We ran HSE06 on BaSrCdTe₃ (Pnma) and found that its calculated direct band gap is 2.33 eV and its calculated band gap including spin-orbit coupling is 2.08 eV. We ran HSE06 on AgMg₂GaS₄ (I4̄2m) and found that its calculated band gap Eg is 3.27 eV. When CuTaW₃O₁₂ (P1̄) is calculated with HSE06, the calculated band gap Eg is 1.33 eV. We ran HSE06+D3 on Cd₃(OH)₂Cl₄ (P3m1) and found that its calculated direct band gap is 2.85 eV and its mass density is 4.45 g/cm³.